1. orthorhombic Er6 Ni2 Sn1 (1 1 0) in Immm, no. 71, no spin: DFT-r2SCAN specific surface energy 1.09 J/m²
2. tetragonal Be1 Te4 Zn3 in I-42m, no. 121: r2SCAN0 computed direct band gap 3.72 eV, computed SOC-corrected band gap 3.36 eV, density 5.54 g/cm^3, energy above the convex hull of competing phases 10 meV atom⁻¹
3. ScIn3O6 in R3: r2SCAN+rVV10, averaged at 300 K ⟨m_h*⟩ 3.16 mₑ
4. triclinic ordered Hf0.875Ti0.125O2 in P-1, no. 2: DFT-r2SCAN density 9.49 g/cm^3, energy above the convex hull of competing phases 16 meV atom⁻¹, cohesion energy 7.67 eV per atom
5. TiSe2 in Fd-3m: r2SCAN+rVV10 shear modulus G 29 GPa, Young's modulus of elasticity 72 GPa
6. joséite-A (Bi4TeS2): r2SCAN+D4 shear modulus G 19 GPa, Young's modulus of elasticity 48 GPa
7. monoclinic N1 Ni2 Sc6 (1 0 -4) in P21/c, no. 14, no spin: DFT-r2SCAN specific surface energy 1.44 J/m²
8. VNiAs in Pnma: DFT-r2SCAN V/N 13.2 Å³/atom
9. tetragonal Ba1 Co2 N2 in I4/mcm, no. 140: r2SCAN+rVV10 computed band gap 0.00 eV
10. tetragonal Ge3 Pt7 Sr2 Zr1 in I-4m2, no. 119: the bands' velocities (r2SCAN, with PBEsol's spin-orbit correction) Drude plasma energy at the r2SCAN level, with any correction for the spin-orbit interaction 2.74 eV
11. rhombohedral Ge1 In1 Te1 in R-3m, no. 166: r2SCAN+rVV10 density 5.61 g/cm^3, energy above the convex hull of competing phases 38 meV atom⁻¹, cohesion energy 3.32 eV per atom, density of states at the Fermi level 0.01 per eV per atom
12. Zn3BeS4 in I-42m: the Bethe-Salpeter equation for an X-ray absorption spectrum (on r2SCAN's bands) Bethe–Salpeter S 1s photoabsorption cross section at the lowest-energy peak 0.27 Mb